Formula, Space group, Functional, Result
CaLa2In, "P4/mmm, tetragonal", r2SCAN meta-GGA, mean atoms-in-molecules (AIM) charge on Ca 1.13 e; mean atoms-in-molecules (AIM) charge on La 0.47 e; mean atoms-in-molecules (AIM) charge on In -2.08 e
Rb2NaTaSe4, "Fddd, orthorhombic", r²SCAN+rVV10, mean atoms-in-molecules (AIM) charge on Rb 0.84 e; mean atoms-in-molecules (AIM) charge on Na 0.81 e; mean atoms-in-molecules (AIM) charge on Ta 1.78 e; mean atoms-in-molecules (AIM) charge on Se -1.07 e
Hf8CoAu2, "C2/m, monoclinic", r2SCAN meta-GGA, formation energy from the elements -0.3 eV per atom
NiH2F6, C2/c, r²SCAN+U shifted to the HSE06 gap, refractive index n (λ → ∞) 1.42; high-frequency dielectric constant 2.01; n(589 nm) 1.43; long-wavelength Δn 0.122; 589 nm birefringence 0.127; Abbe number (νd) 76
Ti2RuS4, "C2/m, monoclinic", r2SCAN meta-GGA, single-crystal elastic constant C11 197 GPa; single-crystal elastic constant C12 90.6 GPa; single-crystal elastic constant C13 63.8 GPa; single-crystal elastic constant C22 198 GPa; single-crystal elastic constant C23 82.1 GPa; single-crystal elastic constant C33 209 GPa
CrMn2Ru, "Fm-3m, cubic", r2SCAN meta-GGA, mean atomic volume 14 Å^3/atom
Ti3Co4Ga, "R-3m, rhombohedral", r2SCAN meta-GGA, interband part of Im ε(ω) at a photon energy of 3 eV 28; interband part of Im ε(ω) at a photon energy of 5 eV 9.8
La6S5, "C2/m, monoclinic", r²SCAN+rVV10, mean atomic volume 27 Å^3/atom